Computed values

monoclinic BiAsO3 in P21/c | r2SCAN+rVV10 | quadrupole coupling size (As): 202 MHz | highest NQR line (As): 101 MHz